DFT results

Q: What does HSE give for ZrTaC in R3m?
A: The volume is 15.3 Å^3/atom.

Q: What does PET-OMat-S (machine-learned potential) give for TiNbMoGe (titanium niobium molybdenum germanide) in P4mm, #99?
A: The volume is 16.3 Å^3/atom.